First-principles data

Task: estimate the SCAN+rVV10 result for Ga substituting for Ge in tetragonal TiZr₂GeO₈ in I-4, #82 (1 in 4) (remark: doubtful: it includes the strain energy of another functional's geometry).
Answer: substitution energy 1.9 eV